r2SCAN run on Au2ZnAl2 (Pmmn), (100) surface, 10.7 Å film finished: mean nearest-neighbor separation = 2.575 Å, film thickness t from the outermost nuclear positions = 9.038 Å, shortest interatomic contact = 2.531 Å
PBEsol run on intermetallic Mg2Co3Ga, slab cut parallel to the (10-10) plane, roughly 8 angstroms thick, using the ordered phase's crystallographic axes, outermost cobalt atoms replaced by ruthenium finished: mean nearest-neighbor separation = 2.470 Å, vertical height h between the lowest and highest atoms = 7.232 Å, first-neighbor distance from a substitutional site to the film's host atoms = 2.414 Å
HSE06 run on ScTaO4 (Pmn21), (100) surface, 5.9 Å film finished: mean nearest-neighbor separation = 1.869 Å, film thickness t from the outermost nuclear positions = 5.029 Å, shortest interatomic contact = 1.827 Å
PBEsol run on intermetallic Fe2Pd8Ag(1 0 0) surface (C2/m), 19.8-Å-thick slab finished: mean nearest-neighbor separation = 2.595 Å, film thickness t from the outermost nuclear positions = 18.59 Å, shortest interatomic contact = 2.436 Å
HSE06 run on HgIn2PbCl4 (C2/m), (010) surface, 4.3 Å film finished: mean nearest-neighbor separation = 2.764 Å, film thickness t from the outermost nuclear positions = 2.276 Å, shortest interatomic contact = 2.611 Å
r2SCAN run on Sc4TiIr5 (P4/mmm), (110) surface, 6.5 Å film finished: mean nearest-neighbor separation = 2.686 Å, film thickness t from the outermost nuclear positions = 4.732 Å, shortest interatomic contact = 2.530 Å
r2SCAN run on intermetallic Ca4Zn3In(1 0 0) surface (I4/mmm), 7.8-Å-thick slab finished: mean nearest-neighbor separation = 3.137 Å, film thickness t from the outermost nuclear positions = 5.501 Å, shortest interatomic contact = 3.026 Å
PBEsol run on intermetallic Ta4Cr, slab cut parallel to the (100) plane, around 7 Å thick, {210} surface in the parent cubic setting, substitutional Nb on the outermost Ta sites finished: mean nearest-neighbor separation = 2.612 Å, vertical height h between the lowest and highest atoms = 6.218 Å, first-neighbor distance from a substitutional site to the film's host atoms = 2.666 Å
rev-vdW-DF2 run on WSTe (P6_3mc), 2D sheet, number of layers: 4 finished: mean nearest-neighbor separation = 2.534 Å, vertical height h between the lowest and highest atoms = 23.24 Å, average interlayer spacing = 6.612 Å
HSE06 run on HgS (mercuric sulfide) (Pmmn), (1 0 0) surface plane, 6.3-Å-thick slab finished: mean nearest-neighbor separation = 2.486 Å, film thickness t from the outermost nuclear positions = 4.425 Å, shortest interatomic contact = 2.440 Å
r2SCAN run on Co3Cu2 (R-3m), (10-11) surface, 8.5 Å film finished: mean nearest-neighbor separation = 2.414 Å, film thickness t from the outermost nuclear positions = 7.933 Å, shortest interatomic contact = 2.359 Å
r2SCAN run on intermetallic TaW6(10-10) surface (R-3), 6.8-Å-thick slab finished: mean nearest-neighbor separation = 2.643 Å, film thickness t from the outermost nuclear positions = 5.874 Å, shortest interatomic contact = 2.536 Å